crystal & symmetry & case & method & surface energy [J/m^2] \\
\hline
(11$\bar{2}$0)-oriented C4 Hf1 Si2 Ta1 surface & P3m1 & 8.1 Å film & DFT-r2SCAN & 1.72 \\